Calculated properties

When a Ga atom (bonded to 4 O at 1.86 to 1.87 Å) in gallium zinc oxide (amorphous, 1 Ga per 1 Zn) (defect-free, quenched sample 2) is calculated with LAK on r2SCAN geometries (remark: such values missed their lab check; a learned potential made the glass), the quadrupole interaction constant C_Q of the ⁷¹Ga nucleus is -8.0 MHz.
We ran HSE06 on r2SCAN geometries on an O atom (bonded to 2 In and 1 Zn; 3.21 Å from the defect) at an O vacancy (charge 0; the missing O was bonded to 1 In, 1 Ga and 1 Zn; nearest metals In at 1.8 Å, Zn at 1.9 Å, Ga at 2.3 Å, In at 2.9 Å and In at 3.5 Å) in amorphous InGaZnO4 (a-InGaZnO4) (remark: such values missed their lab check; a learned potential made the glass) and found that its electric quadrupole coupling constant C_Q of the O-17 nucleus is 5.04 MHz.
We ran RPBE//rev-vdW-DF2 on the surface step Al(C2H5)* + H* → Al* + C2H6* on the Al/Sc-terminated Al3Sc(111) surface and found that its activation barrier from reactants adsorbed at infinite separation is 2.02 eV.
When gaseous CH2CHC(CH2)2 is calculated with ωB97M-V//ωB97X-D3(BJ) (remark: not checked against measurements), the adiabatic electron affinity is 0.66 eV.